crystal  space group  method  result
Sc$_3$Co$_8$Cu  R3m  r²SCAN  formation energy -0.19 eV per atom
TlS  R-3m  r2SCAN+rVV10  permittivity at 633 nm (ε1) 6.6; permittivity at 633 nm (ε2) 8.5